DFT results

GaSbO4 [P21/c]
functional: r²SCAN
per-axis rms displacement of Ga atoms from equilibrium at 0 K: 0.036 angstrom
per-axis rms displacement of Sb atoms from equilibrium at 0 K: 0.027 angstrom
per-axis rms displacement of O atoms from equilibrium at 0 K: 0.052 angstrom

Ba₃O₉W₂ [R-3c]
functional: r²SCAN
per-axis rms displacement of Ba atoms from equilibrium at 0 K: 0.040 angstrom
per-axis rms displacement of W atoms from equilibrium at 0 K: 0.031 angstrom
per-axis rms displacement of O atoms from equilibrium at 0 K: 0.061 angstrom

C15 W₂Zr
functional: r²SCAN
per-axis rms displacement of Zr atoms from equilibrium at 0 K: 0.034 angstrom
per-axis rms displacement of W atoms from equilibrium at 0 K: 0.026 angstrom

CrTiF6 [P-1]
functional: r2SCAN+U
per-axis rms displacement of Cr atoms from equilibrium at 0 K: 0.038 angstrom
per-axis rms displacement of Ti atoms from equilibrium at 0 K: 0.040 angstrom
per-axis rms displacement of F atoms from equilibrium at 0 K: 0.063 angstrom

BiSc(BO3)2 [R-3]
functional: r²SCAN
per-axis rms displacement of Bi atoms from equilibrium at 0 K: 0.032 angstrom
per-axis rms displacement of Sc atoms from equilibrium at 0 K: 0.041 angstrom
per-axis rms displacement of B atoms from equilibrium at 0 K: 0.053 angstrom
per-axis rms displacement of O atoms from equilibrium at 0 K: 0.060 angstrom

ordered Ga₀.₂₅Al₀.₇₅N [P-43m]
functional: r²SCAN
per-axis rms displacement of Ga atoms from equilibrium at 0 K: 0.034 angstrom
per-axis rms displacement of Al atoms from equilibrium at 0 K: 0.041 angstrom
per-axis rms displacement of N atoms from equilibrium at 0 K: 0.048 angstrom

Al₁₈Mg₃Mn₂ [Fd-3m]
functional: r²SCAN
per-axis rms displacement of Mg atoms from equilibrium at 0 K: 0.064 angstrom
per-axis rms displacement of Mn atoms from equilibrium at 0 K: 0.041 angstrom
per-axis rms displacement of Al atoms from equilibrium at 0 K: 0.054 angstrom

As₄GeSiZn₂ [I-42m]
functional: r²SCAN
per-axis rms displacement of Zn atoms from equilibrium at 0 K: 0.046 angstrom
per-axis rms displacement of Ge atoms from equilibrium at 0 K: 0.041 angstrom
per-axis rms displacement of Si atoms from equilibrium at 0 K: 0.049 angstrom
per-axis rms displacement of As atoms from equilibrium at 0 K: 0.040 angstrom

aluminum(III) oxide [C2/m]
functional: r²SCAN
per-axis rms displacement of Al atoms from equilibrium at 0 K: 0.044 angstrom
per-axis rms displacement of O atoms from equilibrium at 0 K: 0.053 angstrom

cubic YOF [F-43m]
functional: r²SCAN
per-axis rms displacement of Y atoms from equilibrium at 0 K: 0.034 angstrom
per-axis rms displacement of O atoms from equilibrium at 0 K: 0.055 angstrom
per-axis rms displacement of F atoms from equilibrium at 0 K: 0.055 angstrom

Ca₃Hf₂N₆Zr [C2/m]
functional: r²SCAN
per-axis rms displacement of Ca atoms from equilibrium at 0 K: 0.043 angstrom
per-axis rms displacement of Hf atoms from equilibrium at 0 K: 0.028 angstrom
per-axis rms displacement of Zr atoms from equilibrium at 0 K: 0.033 angstrom
per-axis rms displacement of N atoms from equilibrium at 0 K: 0.053 angstrom

NdO₃V [P-1]
functional: r2SCAN+U
per-axis rms displacement of Nd atoms from equilibrium at 0 K: 0.032 angstrom
per-axis rms displacement of V atoms from equilibrium at 0 K: 0.036 angstrom
per-axis rms displacement of O atoms from equilibrium at 0 K: 0.055 angstrom

Bi₂Ca₂CsRb [P4mm]
functional: r2SCAN+rVV10
per-axis rms displacement of Cs atoms from equilibrium at 0 K: 0.053 angstrom
per-axis rms displacement of Rb atoms from equilibrium at 0 K: 0.064 angstrom
per-axis rms displacement of Ca atoms from equilibrium at 0 K: 0.056 angstrom
per-axis rms displacement of Bi atoms from equilibrium at 0 K: 0.040 angstrom

Cs₄F₁₂Fe₂KLi [R-3m]
functional: r2SCAN+U
per-axis rms displacement of Cs atoms from equilibrium at 0 K: 0.048 angstrom
per-axis rms displacement of K atoms from equilibrium at 0 K: 0.055 angstrom
per-axis rms displacement of Li atoms from equilibrium at 0 K: 0.093 angstrom
per-axis rms displacement of Fe atoms from equilibrium at 0 K: 0.044 angstrom
per-axis rms displacement of F atoms from equilibrium at 0 K: 0.074 angstrom

CoNa₃O₃ [P-1]
functional: r2SCAN+U
per-axis rms displacement of Na atoms from equilibrium at 0 K: 0.065 angstrom
per-axis rms displacement of Co atoms from equilibrium at 0 K: 0.042 angstrom
per-axis rms displacement of O atoms from equilibrium at 0 K: 0.062 angstrom

Li₈N₂Se [I4₁md]
functional: r²SCAN
per-axis rms displacement of Li atoms from equilibrium at 0 K: 0.089 angstrom
per-axis rms displacement of N atoms from equilibrium at 0 K: 0.060 angstrom
per-axis rms displacement of Se atoms from equilibrium at 0 K: 0.049 angstrom